Calculated properties

According to HSE, neutral Zn on the Te site in BeZn2Se2Te (P3m1, #156) (24-atom cell, from the pure elements) (remark: doubtful: it includes the strain energy of another functional's geometry) has an energy of formation of 4.65 eV.
At the GGA-PBEsol level, neutral Si on the W site in WTi2Si2C5 (R3m, #160) (40-atom cell, from the pure elements) shows an energy of formation of -0.83 eV.
At the MACE-MPA-0 (machine-learned potential) level, Zn5S2SeTe2 (I-4m2) shows a formation enthalpy of -0.62 eV atom⁻¹.
According to optPBE-vdW, V2AlC MAX phase (P63/mmc) has a density of states N(E) averaged over approximately E_F ± 0.4 eV of 0.592 states/eV per atom.
According to r²SCAN, In at the Ge position (site 7 of 10) in Ge5SiC (Imm2, #44) (10% In) has a unit-cell edge length a of 3.720 Å, a lattice parameter b of 3.727 Å, a unit cell dimension c of 39.11 Å, a ⟨d⟩ from the doped site to its 4 NNs of 2.632 Å and an atomic volume change ΔΩ/Ω_0 of 3.174 %.
According to r²SCAN, a (100)-oriented surface of PdNiGeSi (Pmn2_1, #31) (10.0 Å film) has an E_vac − E_F of 4.68 eV.
According to HSE, a (10-10) film of HfRhAs (about 11 Å thick (on the ordered crystal's own axes), with Zr for the outermost Hf) has an E_vac − E_F of 3.29 eV.
According to r²SCAN, a (010)-oriented surface of In5N2P3 (Cm, #8) (5.8 Å film) has an E_vac − E_CBM of 4.34 eV.
According to r²SCAN, Ba3SrCa2Tc2O12 (P-4, #81) has a density of states N(E) averaged over approximately E_F ± 0.4 eV of 0.544 states/eV per atom and an alloy formation enthalpy from the I4/m parent compounds Ba2CaTcO6 and Sr2CaTcO6 of 7.215 meV atom⁻¹.
According to HISS, Ge substituting for Sb (site 2 of 2) in Rb3KAg2Sb2 (Pm) (1 in 8) has a computed E_LUMO − E_HOMO of 0.973 eV, a total magnetic moment per cell of 1 μB and a maximum local spin moment of 0.264 μB.
According to PET-OMat-S (machine-learned potential), Ir3Ni (P4/mmm, #123) has an atomic volume of 13.6 Å^3/atom.
At the r²SCAN level, a neutral Rh-on-Co antisite (next to 4 Al, 4 Co, 2 Ni and 2 Rh) in RhCo6Ni2Al3 (Fmmm) (36-atom cell, from the pure elements) (remark: doubtful: the cells may differ in a second way, such as a distortion that only some of them made, so their differences needn't come from the stated change) shows an energy of formation of -0.63 eV.
According to HSE, Ni at the B position in Mg3BN3 (P4/mmm, #123) (1 in 4) (remark: doubtful) has a computed largest eigenvalue gap in the neighborhood of the Fermi level of 0.935 eV.
According to rev-vdW-DF2, BaSrSi (Pnma, #62) has a computed E_LUMO − E_HOMO of 0.117 eV.
According to r²SCAN, Sr at the K position in RbKHgTe (F-43m, #216) (1 in 8) has a unit-cell edge length a of 8.476 Å, a ⟨d⟩ from the doped site to its 8 NNs of 3.513 Å and an atomic volume change ΔΩ/Ω_0 of 0.296 %.
According to PET-MAD-S 1.6 (machine-learned potential), Sr4In2Ga (R-3m, #166) has a lowest q = 0 optical phonon frequency ν_opt (minus sign if imaginary) of 55.33 cm^-1.
According to SOGGA, Sc4Ga2O (I4/mmm) has a density of states N(E) averaged over approximately E_F ± 0.2 eV of 0.545 states/eV per atom.
According to r²SCAN, FeAlGe (P4_2/mmc, #131) has a density of states N(E) averaged over approximately E_F ± 0.4 eV of 0.606 states/eV per atom.
According to HSEsol, Bi substituting for Te in a sheet of TeSe2 (1 in 12) (remark: doubtful: the cells may differ in a second way, such as a distortion that only some of them made, so their differences needn't come from the stated change) has an ionization potential of 5.78 eV.
According to GGA-PBEsol, a (100)-oriented surface of Ni3Al (Pmmn, #59) (4.0 Å film) has an E_vac − E_F of 4.96 eV.
At the GGA-PBEsol level, Mg at the Ir position in IrGe4 (P3_121, #152) (1 in 6) shows a substitution energy of 2.63 eV.
At the GGA-PBEsol level, Ba2SiTeS3 (Cc) shows an electron effective mass of 1.05 m₀.
At the DFT-LDA level, In at the Ti position in n = 2 Ruddlesden–Popper Sr3Ti2O7 (1 in 8) (remark: doubtful: the moment doesn't fit the electron count, so bands are partly filled on this k-mesh) shows a total magnetic moment per cell of 0.733 μB and a maximum local spin moment of 0.063 μB.
According to PBEsol+DMFT, a (11-20)-oriented surface of TiCoAl2 (R-3m, #166) (6.9 Å film) has a largest persistent d-electron local moment in the paramagnet of 0.833 μB, a largest instantaneous d-shell moment m_inst of 1.826 μB and a quasiparticle mass enhancement factor m*/m_b of 1.907.